Computed values

MgNbCoIr [F-43m, no. 216] / r2SCAN / total magnetic moment per atom: 0.00 μ_B/atom